[r2SCAN+U] CrTa2O5N [P1]: Pugh ratio (K/G) = 2.06, longitudinal elastic wave velocity (vl) = 6.80 km/s, transverse sound velocity = 3.69 km/s, average speed of sound = 4.12 km/s, Debye temp. = 548 K, κ_min = 1.6 W/mK
[DFT-r2SCAN] CoPRh [F-43m]: NN Co–P separation = 2.31 Å, NN Rh–P separation = 2.31 Å